First-principles data

PBEsol+DMFT run on trigonal WMo2O8 [P-3m1, trigonal], +2% biaxial strain in the (001) plane finished: highest long-lived on-site d-electron moment in the paramagnetic (PM) phase = 0.120 Bohr magnetons, max. d-shell μ_inst = 1.593 Bohr magnetons, quasi-particle mass in units of the bare band mass = 1.073